tetragonal Ta₂Si (I4/mcm, no. 140)
functional: DFT (r2SCAN)
net magnetic moment μ: 0.00 Bohr magnetons per atom

cubic Rb₂AlCrF₆ (Fm3̄m, no. 225)
functional: PBE0
bandgap calculated with the PBE0 hybrid functional: 2.28 eV